Simulation summary

1. mercury lead sulfide HgPbS (P3m1, no. 156): r²SCAN+rVV10 (remark: doubtful: two programs disagree under rev-vdW-DF2) lattice constant c 5.544 Å
2. lanthanum copper selenide La<sub>2</sub>Cu<sub>2</sub>Se<sub>5</sub> (P4<sub>2</sub>/m, no. 84): DFT-PBEsol bulk modulus 63 GPa
3. Zr<sub>2</sub>Fe<sub>2</sub>GeSb (I-42d, no. 122), ferromagnetic: LAK (remark: doubtful: it includes the strain energy of another functional's geometry) energy of formation -0.2 eV per atom
4. G-phase MnAl<sub>12</sub>, (001) plane strained biaxially by +0.75%: DFT-PBEsol density of states within about 0.4 eV of the Fermi level 0.302 states/eV per atom, energy relative to the unstrained cell 1.137 meV/atom, mean in-plane stress, positive in tension 1.503 GPa
5. Mg-Re-Pd compound MgRePd<sub>6</sub> (I4mm, no. 107): DFT-PBEsol density of states within about 0.2 eV of the Fermi level 0.800 states/eV per atom
6. zirconium manganese germanide ZrMnGe (I4/mmm, no. 139), ε_[001] = +2.25%, uniaxial: SCAN (remark: doubtful) energy relative to the unstrained cell 5.390 meV/atom, uniaxial stress, positive in tension 4.588 GPa
7. Mn-Fe-Co compound Mn<sub>2</sub>Fe<sub>3</sub>Co<sub>2</sub> (Cm, no. 8): HSE12 net moment 2.8 μB per atom
8. Mo-Ru compound MoRu<sub>5</sub> (Cmmm, no. 65): DFT (r2SCAN) (remark: doubtful: it includes the strain energy of another functional's geometry) energy of formation 0.1 eV per atom
9. Ba-Sr-Hg-Pb compound BaSrHgPb (F-43m, no. 216): BEEF-vdW energy of formation -0.6 eV per atom
10. tantalum vanadium tungsten silicide TaV<sub>2</sub>W<sub>2</sub>Si<sub>10</sub> (I4/mmm, no. 139): MACE-MPA-0 (machine-learned potential) energy of formation -0.4 eV per atom
11. CB<sub>4</sub>Cl<sub>6</sub>O (R3m, no. 160), strained +4.5% in shear between [0001] and [11-20]: PET-OMAD-S+D3(BJ) (machine-learned potential) energy relative to the unstrained cell 0.255 meV/atom, shear stress 0.101 GPa
12. Ti-Ag-Al compound TiAg<sub>6</sub>Al (Pmm2, no. 25): MGGAC density of states within about 0.2 eV of the Fermi level 0.409 states/eV per atom, spin polarisation near the Fermi level 22.88 %, largest spin moment on one atom 0.774 μB